Simulation summary

With r²SCAN+U, we obtain for SrCaMnTiO6 (P21) a bulk over shear modulus of 1.84, a longitudinal sound speed of 8.21 km/s, a transverse sound speed of 4.61 km/s, a mean sound speed of 5.13 km/s, a Debye temperature of 684 K and a minimum lattice thermal conductivity of 1.9 W/(m K).